{"formula": "Rb8Hg4InVSi2Te16", "sg": "P-42m", "xc": "r2SCAN+rVV10", "magnetization M [Bohr magnetons per atom]": 0.00}
{"formula": "Ba1 La2 Mn2 O7", "sg": "I4/mmm, No. 139", "xc": "r²SCAN", "remark": "the magnetic order is undecided", "magnetization M [Bohr magnetons per atom]": 0.67}
{"formula": "Ba2 O6 Sr1 Te1", "sg": "R3̄, No. 148", "xc": "r2SCAN+rVV10", "magnetization M [Bohr magnetons per atom]": 0.00}
{"formula": "Ba1 Be1 F4 O2 Si1", "sg": "P2₁, No. 4", "xc": "r²SCAN", "magnetization M [Bohr magnetons per atom]": 0.00}